| Crystal | Space group | experiment | Method | a-axis length [Å] | c-axis length [Å] |
|---|---|---|---|---|---|
| Br₂Fe | P3̄m1 | a = 3.74, c = 6.17 Å (CdI2 type) | vdW-DF3-opt2 | 3.664 | 6.139 |